DFT results

Calculations on CaIrGaAl (space group No. 12) with PET-OMAD-S (machine-learned potential) yield a volume of 19.1 Å³ per atom.